formula  space group  functional  remark  calculated band gap [eV]
Ba4HfS6  R-3c  r²SCAN+rVV10  -  2.41
CsCdInF6  Imma  HSE06  -  5.41
Sr2AuSb  Fm-3m, no. 225  HSE06  -  0.85
Ca2Pd6Sn  C2/m  r2SCAN  -  0.00
Sr2CrVO6  Fm-3m  HSE06  -  1.85
Sn5TeS4  C2/m, no. 12  HSE06  -  0.00
MgPdAs  P4/nmm, no. 129  r2SCAN  -  0.00
Y2CoRuGa  Imm2, no. 44  r2SCAN  -  0.00
DyPaSe4  C2/m  HSE06  4f levels left out  1.88
Na3EuI6  C2, no. 5  HSE06  -  0.75
Ce2HfNbN5  Cmc2_1, no. 36  HSE06  -  0.65
YAc(AsO4)2  I-4, no. 82  HSE06  -  5.87